DFT results

formula & space group & method & remark & E$_{mix}$ (ref. Fe$_3$Ge and Fe$_3$Si, both Fm$\bar{3}$m) [meV atom⁻¹] \\
\hline
ordered Fe$_3$Si$_{0.5}$Ge$_{0.5}$ & P4/mmm & TM & doubtful: it includes the strain energy of another functional's geometry & 2.865 \\